With LDA, we obtain for intermetallic Hf4Ru3Zn (#123) (pressurized to 8 GPa) a calculated energy band gap of 0.00 eV. With PBEsol, we obtain for K2SiS3 (#12) a static εr of 8.0. Calculations on zinc tungsten nitride (Zn3WN4) (#121) with r2SCAN yield a cell volume per atom of 12.1 Å^3/atom. Calculations on CaPdNi (Imma) with PBEsol+DMFT yield a largest long-lived d-shell local moment in the paramagnetic state of 0.164 Bohr magnetons, a maximum equal-time d-shell moment of 0.951 Bohr magnetons and a mass enhancement factor of 1.510. Calculations on calcium molybdenum oxide (Ca2MoO5) (#5) with SevenNet-0 (machine-learned potential) yield a cell volume per atom of 15.6 Å^3/atom. Calculations on chromium nickel phosphide (Cr3NiP4) (#6) with r2SCAN yield an average DOS within approximately ±0.4 eV of the Fermi level of 0.423 states/eV per atom, a spin polarisation near the Fermi level of -10.90 % and a maximum spin magnetic moment on a single atom of 1.513 Bohr magnetons. Calculations on intermetallic AuCu2Al (#123) with PBEsol yield a Debye temperature from elastic constants of 301.9 K. With r2SCAN+D3(BJ), we obtain for SeOCl2 (P21/m) (at 0.5 GPa) a cell volume per atom of 23.4 Å^3/atom. With r2SCAN+D3(BJ), we obtain for Ga3B3N4As2 (#38) a cell volume per atom of 14.0 Å^3/atom. Calculations on K2PbMo2O8 (R-3m) (on the lattice of Tl2PbMo2O8) with AM05 yield a hole eff. mass (directional harmonic avg.) of 1.341 m_0. With PBEsol, we obtain for sodium gallium iodide (Na2GaI3) (#12) (C2/m ordering) an electron band mass of 0.45 m_0. Calculations on Rb2FeSe2O6 (R-3m) with r2SCAN (remark: doubtful) yield a hole eff. mass (directional harmonic avg.) of 8.313 m_0. With LDA, we obtain for lead selenide (PbSe) (#63) (remark: doubtful: it includes the strain energy of another functional's geometry) a ΔHf of -0.47 eV/atom. Experimentally, PbSe (Fm-3m) has a formation enthalpy of -24.6 kcal/mol (298 K). Calculations on yttrium manganese iron silicide (Y2Mn3FeSi4) (#115) (under +3% shear between [001] and [110]) with PET-OMat-S (machine-learned potential) yield a strain energy per atom of 3.711 meV/atom and a σ_shear of 2.552 GPa. Calculations on Ga3Al2P2Sb3 (I-4m2) (+1.5% shear strain between [110] and [001]) with B1WC yield a calculated minimum direct energy gap of 0.988 eV. With WC, we obtain for titanium carbide (TiC) (#194) (pressurized to 6 GPa) an average DOS within approximately ±0.2 eV of the Fermi level of 0.254 states/eV per atom and a mean magnitude of the group velocity on the Fermi surface of 4.367 10⁵ m/s. With BEEF-vdW, we obtain for intermetallic CoZn6Pd (#123) (pressurized to 10 GPa) a cell volume per atom of 13.0 Å^3/atom. Calculations on barium cobalt silver nitride (Ba2CoAgN) (#123) with r2SCAN yield a cell volume per atom of 23.7 Å^3/atom. Calculations on Li2Si3O7 (Pbcm) (+1.6% uniaxial strain along [100]) with PBEsol yield a calculated minimum direct energy gap of 5.300 eV. Calculations on copper thallium oxide (CuTlO2) (#115) with MACE-MPA-0 (machine-learned potential) yield a bulk modulus B0 of 86 GPa. Calculations on Al4Se4TeS (Pmm2) (-1.5% biaxial strain in the (100) plane) with M05-2X yield a calculated minimum direct energy gap of 5.614 eV. With LDA, we obtain for PuFe2Si2 (I4/mmm) (remark: not the ground state) a cell volume per atom of 14.0 Å^3/atom. Calculations on Ca2LuPt7P3 (I-4m2) with PBEsol yield a lattice constant a of 4.040 Å, a c of 27.11 Å, a ρ of 12.86 g/cm3 and an average nearest-neighbor distance of 2.522 Å. With r2SCAN, we obtain for tin zinc telluride (Sn4ZnTe5) (#79) (remark: doubtful: it includes the strain energy of another functional's geometry) a ΔHf of -0.23 eV/atom.